First-principles data

[G0W0@ωB97X-D3(BJ)//ωB97X-D3(BJ)] gaseous MoO(NMe2), name: (dimethylamido)oxomolybdenum (remark: not checked against measurements): binding energy of occupied level 19 (counted from the highest, with levels of like energy grouped) = 20.6 eV, binding energy of occupied level 20 (counted from the highest, with levels of like energy grouped) = 23.5 eV, binding energy of occupied level 21 (counted from the highest, with levels of like energy grouped) = 26.8 eV, binding energy of occupied level 22 (counted from the highest, with levels of like energy grouped) = 28.0 eV